Simulation summary

- WZr2MoSe8 (space group Pmm2): r²SCAN (remark: doubtful: it includes the strain energy of another functional's geometry) formation energy referenced to the Pmm2 phases of WMo₃Se₈ and WZr₃Se₈ 62.20 meV per atom